Computed values

F8Mg2NiSr (space group P2/m, #10) by PBEsol+DMFT → largest long-lived d-shell local moment in the paramagnetic state 1.936 μB, largest instantaneous d-shell magnetic moment 1.952 μB
Ge3Ni5Pd (space group Amm2, #38) by HSE06 (remark: doubtful: it relaxed to a cell whose proportions differ from the given one's by over 8%) → calculated band gap Eg 0.00 eV